## PdO2 [R-3m]
r2SCAN results
magnetization M: 0.00 Bohr magnetons per atom

## BaScSb [P4/nmm]
r2SCAN+rVV10 results
magnetization M: 0.64 Bohr magnetons per atom

## ZnNiPdO4 [P2/m]
r2SCAN+U results
magnetization M: 0.00 Bohr magnetons per atom

## YThB5 [Pc]
r2SCAN results
magnetization M: 0.00 Bohr magnetons per atom

## Be<sub>5</sub>Si<sub>2</sub>N<sub>6</sub> [Pmma]
HSE06 results
magnetization M: 0.00 Bohr magnetons per atom

## calcium nitride CaN<sub>4</sub> [P4/mbm]
r2SCAN results
magnetization M: 0.00 Bohr magnetons per atom

## tin(IV) selenide (SnSe<sub>2</sub>) [P4<sub>2</sub>/nmc]
r2SCAN+rVV10 results
magnetization M: 0.00 Bohr magnetons per atom

## copper aluminum tin sulfide Cu<sub>13</sub>Al<sub>2</sub>SnS<sub>16</sub> [I-42m]
OFR2 results
magnetization M: 0.00 Bohr magnetons per atom

## calcium aluminum germanide Ca<sub>3</sub>Al<sub>2</sub>Ge<sub>2</sub> [Immm]
r2SCAN results
magnetization M: 0.00 Bohr magnetons per atom

## Al<sub>2</sub>ZnCu<sub>12</sub>GeS<sub>16</sub> [I-42m]
r2SCAN results
magnetization M: 0.00 Bohr magnetons per atom

## Cs3In5Cl12 [Im-3m]
r2SCAN+rVV10 results
magnetization M: 0.00 Bohr magnetons per atom

## Ga<sub>2</sub>LiCsS<sub>2</sub>Br<sub>4</sub> [P1]
HSE06 results
magnetization M: 0.00 Bohr magnetons per atom

## K<sub>2</sub>TlBi intermetallic [Fm-3m]
r2SCAN+rVV10 results
magnetization M: 0.00 Bohr magnetons per atom

## NbPTe [Immm]
r2SCAN+rVV10 results
magnetization M: 0.00 Bohr magnetons per atom

## Cs<sub>3</sub>Au<sub>7</sub> intermetallic [P-1]
rev-vdW-DF2 results
magnetization M: 0.00 Bohr magnetons per atom

## PrY4Au5Ga30 [P4/m]
r2SCAN results
remark: 4f moments left out
magnetization M: 0.00 Bohr magnetons per atom